Calculated properties

At the r2SCAN-D4/SMD//B3LYP-D4 with 12 explicit outer waters level, the aqueous equilibrium [In(H3SiO4)(H2O)5]²⁺ + H3SiO4⁻ ⇌ [In(H3SiO4)2(H2O)5]⁺ (ligand, in any protonation state: silicate) (remark: the same calculation in ωB97M-V/SMD missed its lab check; the method's mean absolute error on like measurements is 2.9 log units) shows a log10 of the association constant at 25 °C of 3.5.
At the HSE06 hybrid DFT level, interstitial C near the interface of SiO2 on 4H-SiC(11-20) (0.7 Å into the amorphous SiO2 from interface 2, bonded to 1 C + 1 O at charge +2, bonded to 1 O + 2 Si at charge -2) (remark: one site in one model; a metastable level; includes a wider rearrangement of the stack; this method missed its lab check) shows a vertical transition level for charge +1 to 0 above the VBM of 4H-SiC of 1.50 eV, an E(q = 0, geometry of q = +1) − E(q = 0, relaxed geometry) of 1.16 eV, a vertical transition level for charge 0 to +1 above the VBM of 4H-SiC of -0.04 eV, an E(q = +1, geometry of q = 0) − E(q = +1, relaxed geometry) of 0.38 eV and a ΔQ between the relaxed geometries of charge states +1 and 0 of 1.7 amu^½ Å.
At the HSE06 hybrid DFT level, vanadium (V, which isn't a vacancy) on B's site in BN (space group F-43m) (charge 0, spin 1, about Td symmetry, nucleus: B with 4 N at 1.55 to 1.57 Å, 4.44 Å from the atom with the most spin, mean of 12 alike) (remark: in a test radical the isotropic part was over 25% off the all-electron value) shows an isotropic component of the boron-11 hyperfine interaction of 0.13 MHz and an axial part b of the boron-11 hyperfine tensor (where A∥ = a + 2b) of 0.27 MHz.
At the G0W0@ωB97X-D3(BJ)//ωB97X-D3(BJ) level, gaseous Ru(acac)3 (name: tris(acetylacetonato)ruthenium) (remark: not checked against measurements) shows an ionization energy of occupied level 19, counted from the highest, degenerate levels grouped of 13.0 eV, an ionization energy of occupied level 20, counted from the highest, degenerate levels grouped of 13.5 eV, an ionization energy of occupied level 21, counted from the highest, degenerate levels grouped of 13.7 eV, an ionization energy of occupied level 22, counted from the highest, degenerate levels grouped of 14.0 eV, an ionization energy of occupied level 23, counted from the highest, degenerate levels grouped of 14.1 eV and an ionization energy of occupied level 24, counted from the highest, degenerate levels grouped of 14.3 eV.